{"compound": "ordered Rb0.5Cs0.5ScSe2", "space_group": "P-6m2, no. 187", "method": "TM", "heat of formation [eV per atom]": -1.67}
{"compound": "In2Ge2S7", "space_group": "Fd-3m, no. 227", "method": "HSE06 hybrid DFT", "heat of formation [eV per atom]": -0.15}
{"compound": "InClBr2", "space_group": "P1, no. 1", "method": "DFT-LDA", "remark": "doubtful: it includes the strain energy of another functional's geometry", "heat of formation [eV per atom]": -1.25}
{"compound": "In5N2PAs2", "space_group": "R3m", "method": "DFT-LDA", "remark": "doubtful: it includes the strain energy of another functional's geometry", "heat of formation [eV per atom]": 0.01}